DFT results

At the DFT (r2SCAN) level, F8HfLi2Sr [I-4, tetragonal] shows an electron mass (in the ab plane) of 23 m_e.
According to r2SCAN+rVV10, LaScTe3Y [P21/m, monoclinic] has a site moments (La) of 0.04 μB, a site moments (Y) of 0.17 μB and a site moments (Sc) of 0.58 μB.
At the r2SCAN+rVV10 level, PbYInBr6 [P-31c] shows a hole mass (in the ab plane) of 1.1 m_e and a hole mass (along c) of 7.1 m_e.
At the r2SCAN+U+rVV10 level, CdI2-type TiCl2 [P-3m1] shows an energy above hull of 0.0 meV/atom and a density of 2.86 g/cm³. Measurements on it find a density of 3.13 g/cm³ (298 K, printed as relative density).